optB88-vdW//r2SCAN+rVV10 gives the reaction [C5H7O2]* + Ru(tmm)(CO)3 → [C5H7O2]Ru(tmm)(CO)2* + CO (Ru(tmm)(CO)3 = tricarbonyl(trimethylenemethane)ruthenium) at a full inhibitor layer of acetylacetone (enol) (bound by Hacac → C5H7O2* + ½ H2; 3.3 per nm²) on Mo (110), bare (simulation cell cross-section 1.54 nm²) (remark: not checked against measurements) a ΔE, separated reactants → adsorbed products of 2.05 eV and an energy of the separated products relative to the separated reactants of 2.09 eV.